Formula & Theory & Remark & Energy change on exchange with a surface atom [eV] \\
\hline
single ruthenium adatom on Cu(111) whose surface layer is a quarter Bi & r²SCAN+rVV10 & the adatom is metastable, as it's lower once it enters or rearranges the surface; functionals disagree on its spin; the added element's arrangement is assumed & -1.506 \\